First-principles data

PBE0 predicts that As on Si's site next to Hf on Si's site in α-quartz SiO2 (P3221) (remark: As_Si–Hf_Si(-1) has rearranged away from the named sites; the host may rearrange around As_Si–Hf_Si(-1)) has a charge-state transition level (+1/-1) referenced to the VBM of 4.30 eV. r2SCAN with HSE06 band edges predicts that the point defect $\mathrm{Li_{Zn}}$ in orthorhombic ordered Hg$_{0.5}$Zn$_{0.5}$S (Pmn2$_{1}$) has a charge-state transition level (0/-1) referenced to the VBM of 0.03 eV and a charge-state transition level (0/-1) under the CBM of 1.46 eV. HSE predicts that the point defect $\mathrm{Mn_{Zr}}$ in monoclinic Bi$_{2}$PdZrO$_{6}$ (C2) has a charge-state transition level (0/-1) referenced to the VBM of 1.13 eV, a charge-state transition level (0/-1) under the CBM of 1.49 eV, a charge-state transition level (-1/-3) referenced to the VBM of 1.87 eV and a charge-state transition level (-1/-3) under the CBM of 0.75 eV. HSE predicts that the point defect $\mathrm{Sn_{In}}$ in CuAu-type In$_{0.5}$Ga$_{0.5}$As has a charge-state transition level (+1/0) referenced to the VBM of 0.70 eV and a charge-state transition level (+1/0) under the CBM of 0.00 eV.